DFT results

Q: What does PBEsol (partly with r²SCAN force constants) + T-matrix and Boltzmann transport give for a gallium atom occupying an indium lattice site (GaIn) in InAs (electrically neutral) (remark: the same calculation in r2SCAN missed its lab check; the host's gap nearly or wholly closes in this functional)?
A: The lattice thermal conductivity at 300 K (1e17 defects/cm³) is 20.8 W/(m K), the lattice thermal conductivity at 300 K (1e18 defects/cm³) is 20.7 W/(m K), the lattice thermal conductivity at 300 K (1e19 defects/cm³) is 20.2 W/(m K), the lattice thermal conductivity at 300 K (1e20 defects/cm³) is 17.1 W/(m K) and the lattice thermal conductivity at 300 K (1e21 defects/cm³) is 10.1 W/(m K).

Q: What does HSE06 (partly with r²SCAN force constants) + T-matrix and Boltzmann transport give for a niobium atom occupying a carbon lattice site (NbC) in 4H-SiC (polytype 4H, site C(k), defect charge +1, Nb off-site after relaxation, defect density 1e20 cm^-3, scattering by free carriers excluded, direction-averaged) (remark: the same calculation in r2SCAN missed its lab check on dopants that give free carriers; from a small supercell, whose images affect the defect strongly)?
A: The lattice thermal conductivity at 300 K (with only the defect's mass change) is 184 W/(m K).

Task: estimate the HSE06 (partly with r²SCAN force constants) + T-matrix and Boltzmann transport result for lithium at an interstitial site (Li<sub>i</sub>) in BN (F-43m, no. 216) (defects of charge +1, ignoring scattering from mobile carriers) (remark: the same calculation in r2SCAN missed its lab check on dopants that give free carriers; the defect's scattering is probably a little low).
Answer: lattice thermal conductivity at 300 K (1e17 defects/cm³) 905 W/(m K), lattice thermal conductivity at 300 K (1e18 defects/cm³) 901 W/(m K), lattice thermal conductivity at 300 K (1e19 defects/cm³) 868 W/(m K), lattice thermal conductivity at 300 K (1e20 defects/cm³) 686 W/(m K) and lattice thermal conductivity at 300 K (1e21 defects/cm³) 366 W/(m K)

Task: estimate the r²SCAN + T-matrix and Boltzmann transport result for lithium at an interstitial site (Li<sub>i</sub>) in diamond (C) ([defect] = 1×10²⁰ cm⁻³, q = +1, ignoring scattering from mobile carriers) (remark: this method missed its lab check on dopants that give free carriers).
Answer: lattice thermal conductivity at 300 K (with only the defect's force-constant change, as if it had no mass) 1490 W/(m K)

Q: What does r²SCAN + T-matrix and Boltzmann transport give for phosphorus vacancies in c-BP (defects of charge +1, ignoring scattering from mobile carriers) (remark: this method missed its lab check on dopants that give free carriers; a lower structure may have been missed; this charge state may not be the stable one)?
A: The lattice thermal conductivity at 300 K (1e17 defects/cm³) is 471 W/(m K), the lattice thermal conductivity at 300 K (1e18 defects/cm³) is 452 W/(m K), the lattice thermal conductivity at 300 K (1e19 defects/cm³) is 341 W/(m K), the lattice thermal conductivity at 300 K (1e20 defects/cm³) is 148 W/(m K) and the lattice thermal conductivity at 300 K (1e21 defects/cm³) is 47.2 W/(m K).

Q: What does r²SCAN + T-matrix and Boltzmann transport give for Er on In's site in bixbyite In2O3 (C2-symmetric In site, neutral) (remark: this method missed its lab check)?
A: The lattice thermal conductivity at 300 K (1e17 defects/cm³) is 13.4 W/(m K), the lattice thermal conductivity at 300 K (1e18 defects/cm³) is 13.4 W/(m K), the lattice thermal conductivity at 300 K (1e19 defects/cm³) is 13.4 W/(m K), the lattice thermal conductivity at 300 K (1e20 defects/cm³) is 12.8 W/(m K) and the lattice thermal conductivity at 300 K (1e21 defects/cm³) is 10.3 W/(m K).

Q: What does PBEsol (partly with r²SCAN force constants) + T-matrix and Boltzmann transport give for a germanium atom occupying a magnesium lattice site (GeMg) in MgO (defects of charge +2, ignoring scattering from mobile carriers) (remark: the same calculation in r2SCAN missed its lab check on dopants that give free carriers; the defect's scattering is probably a little low)?
A: The lattice thermal conductivity at 300 K (1e17 defects/cm³) is 54.2 W/(m K), the lattice thermal conductivity at 300 K (1e18 defects/cm³) is 54.0 W/(m K), the lattice thermal conductivity at 300 K (1e19 defects/cm³) is 52.4 W/(m K), the lattice thermal conductivity at 300 K (1e20 defects/cm³) is 42.1 W/(m K) and the lattice thermal conductivity at 300 K (1e21 defects/cm³) is 21.5 W/(m K).

Q: What does PBEsol (partly with r²SCAN force constants) + T-matrix and Boltzmann transport give for a germanium atom occupying a gallium lattice site (GeGa) in monoclinic Ga<sub>2</sub>O<sub>3</sub> (orientational average, q = +1 defects at 1x10^20 cm^-3 on fourfold (tetrahedral) Ga sites, ignoring scattering from mobile carriers) (remark: the same calculation in r2SCAN missed its lab check on dopants that give free carriers; the defect's scattering is probably a little low)?
A: The lattice thermal conductivity at 300 K (free paths limited by boundaries to 20 nm) is 5.66 W/(m K), the lattice thermal conductivity at 300 K (free paths limited by boundaries to 100 nm) is 9.21 W/(m K) and the lattice thermal conductivity at 300 K (free paths limited by boundaries to 1000 nm) is 13.8 W/(m K).

Q: What does r²SCAN + T-matrix and Boltzmann transport give for carbon at an interstitial site (C<sub>i</sub>) in Ge (1 × 10²⁰ cm⁻³ defects in the +1 charge state, 1 unpaired electron each, excluding scattering by free carriers) (remark: this method missed its lab check on dopants that give free carriers; leaves out scattering by the defect's spin or reorientation; rough, as its electronic state depends on the k-points)?
A: The lattice thermal conductivity at 300 K (free paths limited by boundaries to 20 nm) is 6.73 W/(m K), the lattice thermal conductivity at 300 K (free paths limited by boundaries to 100 nm) is 12.4 W/(m K) and the lattice thermal conductivity at 300 K (free paths limited by boundaries to 1000 nm) is 19.6 W/(m K).

Q: What does r²SCAN + T-matrix and Boltzmann transport give for Zn on Ga's site in zinc-blende GaAs (F-43m) (charge -1, no free-carrier scattering, 1e20 defects/cm³) (remark: this method missed its lab check on dopants that give free carriers; the change in the bonds probably reaches beyond the atoms calculated)?
A: The lattice thermal conductivity at 300 K (with only the defect's mass change) is 42.5 W/(m K).

Task: estimate the HSE06 (partly with r²SCAN force constants) + T-matrix and Boltzmann transport result for As on Al's site in wurtzite AlN (P63mc) (neutral, 1e20 defects/cm³, averaged over directions) (remark: the same calculation in r2SCAN missed its lab check).
Answer: lattice thermal conductivity at 300 K (with only the defect's mass change) 182 W/(m K) and lattice thermal conductivity at 300 K (with only the defect's force-constant change) 149 W/(m K)

Task: estimate the r²SCAN + T-matrix and Boltzmann transport result for indium vacancies in GaInZnO<sub>4</sub> (R3m, no. 160) (ordered host, 1×10²⁰ defects per cm³ in charge state -3, excluding free-carrier scattering) (remark: this method missed its lab check on dopants that give free carriers; the defect's scattering is probably a little low; the real, disordered material conducts heat much less well; a lower structure may have been missed; this charge state may not be the stable one).
Answer: lattice thermal conductivity at 300 K (perpendicular to c) 17.5 W/(m K) and lattice thermal conductivity at 300 K (along c) 14.9 W/(m K)

Q: What does r²SCAN + T-matrix and Boltzmann transport give for a vanadium atom occupying a silicon lattice site in β-Si<sub>3</sub>N<sub>4</sub> (1 × 10^20 defects per cm^3, each with charge -1 and 2 unpaired electrons, no scattering by free carriers, mean over crystal directions) (remark: this method missed its lab check on dopants that give free carriers; the defect's scattering is probably a little low; leaves out scattering by the defect's spin or reorientation; this method makes the pure crystal's conductivity far too high)?
A: The lattice thermal conductivity at 300 K (with only the defect's force-constant change) is 99.4 W/(m K).

Q: What does HSE06 (partly with r²SCAN force constants) + T-matrix and Boltzmann transport give for nitrogen at an interstitial site (N<sub>i</sub>) in alpha-Al<sub>2</sub>O<sub>3</sub> (R-3c, no. 167) (direction-averaged, q = -3, n<sub>def</sub> = 1e20 cm⁻³, carrier-phonon scattering not included) (remark: the same calculation in r2SCAN missed its lab check on dopants that give free carriers; the defect's scattering is probably a little low)?
A: The lattice thermal conductivity at 300 K (with only the defect's force-constant change, as if it had no mass) is 27.1 W/(m K).

Q: What does PBEsol (partly with r²SCAN force constants) + T-matrix and Boltzmann transport give for substitutional iridium (IrSi) in Si ([defect] = 1×10²⁰ cm⁻³, q = +1, ignoring scattering from mobile carriers) (remark: the same calculation in r2SCAN missed its lab check on dopants that give free carriers; from a small supercell, whose images affect the defect strongly)?
A: The lattice thermal conductivity at 300 K (with only the defect's mass change) is 51.0 W/(m K) and the lattice thermal conductivity at 300 K (with only the defect's force-constant change) is 104 W/(m K).

Task: estimate the HSE06 (partly with r²SCAN force constants) + T-matrix and Boltzmann transport result for an antimony atom occupying a zirconium lattice site (SbZr) in monoclinic ZrO<sub>2</sub> (P2<sub>1</sub>/c, no. 14) (+1 charge state, excluding phonon scattering by free carriers, isotropic average) (remark: the same calculation in r2SCAN missed its lab check on dopants that give free carriers; the defect's scattering is probably a little low; the host's anharmonic force constants fit less well than usual).
Answer: lattice thermal conductivity at 300 K (1e17 defects/cm³) 11.1 W/(m K), lattice thermal conductivity at 300 K (1e18 defects/cm³) 11.1 W/(m K), lattice thermal conductivity at 300 K (1e19 defects/cm³) 10.8 W/(m K), lattice thermal conductivity at 300 K (1e20 defects/cm³) 9.17 W/(m K) and lattice thermal conductivity at 300 K (1e21 defects/cm³) 5.26 W/(m K)

Q: What does HSE06 (partly with r²SCAN force constants) + T-matrix and Boltzmann transport give for a zinc atom occupying an aluminum lattice site (ZnAl) in zinc-blende AlP ([defect] = 1×10²⁰ cm⁻³, q = -1, ignoring scattering from mobile carriers) (remark: the same calculation in r2SCAN missed its lab check on dopants that give free carriers)?
A: The lattice thermal conductivity at 300 K (with only the defect's mass change) is 67.2 W/(m K).

Q: What does PBEsol (partly with r²SCAN force constants) + T-matrix and Boltzmann transport give for a tellurium atom occupying an antimony lattice site (TeSb) in GaSb ([defect] = 1×10²⁰ cm⁻³, q = +1, ignoring scattering from mobile carriers) (remark: the same calculation in r2SCAN missed its lab check on dopants that give free carriers; the defect's scattering is probably a little low; the host's gap nearly or wholly closes in this functional)?
A: The lattice thermal conductivity at 300 K (free paths limited by boundaries to 20 nm) is 3.89 W/(m K), the lattice thermal conductivity at 300 K (free paths limited by boundaries to 100 nm) is 8.63 W/(m K) and the lattice thermal conductivity at 300 K (free paths limited by boundaries to 1000 nm) is 17.4 W/(m K).

Q: What does HSE06 (partly with r²SCAN force constants) + T-matrix and Boltzmann transport give for tungsten at an interstitial site (W<sub>i</sub>) in zinc-blende Ge<sub>0.5</sub>Si<sub>0.5</sub> (ordered structure, neutral charge state) (remark: the same calculation in r2SCAN missed its lab check; from a small supercell, whose images affect the defect strongly; the real, disordered material conducts heat much less well)?
A: The lattice thermal conductivity at 300 K (1e17 defects/cm³) is 132 W/(m K), the lattice thermal conductivity at 300 K (1e18 defects/cm³) is 124 W/(m K), the lattice thermal conductivity at 300 K (1e19 defects/cm³) is 85.6 W/(m K), the lattice thermal conductivity at 300 K (1e20 defects/cm³) is 34.1 W/(m K) and the lattice thermal conductivity at 300 K (1e21 defects/cm³) is 11.3 W/(m K).

Q: What does PBEsol (partly with r²SCAN force constants) + T-matrix and Boltzmann transport give for a sulfur atom occupying an arsenic lattice site (SAs) in cubic BAs (F-43m, no. 216) ([defect] = 1×10²⁰ cm⁻³, q = +1, ignoring scattering from mobile carriers) (remark: the same calculation in r2SCAN missed its lab check on dopants that give free carriers)?
A: The lattice thermal conductivity at 300 K (free paths limited by boundaries to 20 nm) is 20.0 W/(m K), the lattice thermal conductivity at 300 K (free paths limited by boundaries to 100 nm) is 61.1 W/(m K) and the lattice thermal conductivity at 300 K (free paths limited by boundaries to 1000 nm) is 150 W/(m K).

Q: What does HSE06 (partly with r²SCAN force constants) + T-matrix and Boltzmann transport give for a chlorine atom occupying a phosphorus lattice site (ClP) in InP ([defect] = 1×10²⁰ cm⁻³, q = +2, ignoring scattering from mobile carriers) (remark: the same calculation in r2SCAN missed its lab check on dopants that give free carriers)?
A: The lattice thermal conductivity at 300 K (with only the defect's mass change) is 71.4 W/(m K).

Task: estimate the HSE06 (partly with r²SCAN force constants) + T-matrix and Boltzmann transport result for Sn on Ge's site in rutile GeO2 (P42/mnm) (neutral, 1e20 defects/cm³, averaged over directions) (remark: the same calculation in r2SCAN missed its lab check).
Answer: lattice thermal conductivity at 300 K (free paths limited by boundaries to 20 nm) 14.0 W/(m K), lattice thermal conductivity at 300 K (free paths limited by boundaries to 100 nm) 24.2 W/(m K) and lattice thermal conductivity at 300 K (free paths limited by boundaries to 1000 nm) 36.7 W/(m K)

Task: estimate the HSE06 (partly with r²SCAN force constants) + T-matrix and Boltzmann transport result for In on Sn's site in rutile SnO2 (P42/mnm) (charge -1, no free-carrier scattering, 1e20 defects/cm³) (remark: the same calculation in r2SCAN missed its lab check on dopants that give free carriers; the defect's scattering is probably a little low).
Answer: lattice thermal conductivity at 300 K (perpendicular to c) 38.6 W/(m K) and lattice thermal conductivity at 300 K (along c) 57.4 W/(m K)